r2SCAN+rVV10 run on C11H12ClF3N2O2RuS (P-1) finished: average volume per atom = 10.6 Å³ per atom